When Hg2SiSe4 in #121 is calculated with MACE-MPA-0 (machine-learned potential), the ΔEf is -0.3 eV/atom.